{"formula": "Sc2CrFe3", "sg": "#194", "case": "neutral vacancy on the Cr sublattice (VCr), Cr-rich", "xc": "DFT (r2SCAN)", "unrelaxed formation energy [eV]": 1.71, "change of net moment [μB]": 1.3}
{"formula": "Ca2V2O7", "sg": "#2", "case": "neutral vacancy on the O sublattice (v_O), site 2i at 0.04 0.9 0.63, O-rich", "xc": "DFT (r2SCAN)", "unrelaxed formation energy [eV]": 4.73, "change of net moment [μB]": 2}
{"formula": "ZnPt3O6", "sg": "#65", "case": "neutral vacancy on the Pt sublattice (VPt), site 2b at 0.5 0 0, Pt-rich", "xc": "DFT (r2SCAN)", "unrelaxed formation energy [eV]": 1.94}
{"formula": "monoclinic Sr2CaWO6", "case": "neutral vacancy on the Sr sublattice (VSr), Sr-rich", "xc": "DFT (r2SCAN)", "unrelaxed formation energy [eV]": 10.66, "change of net moment [μB]": 2}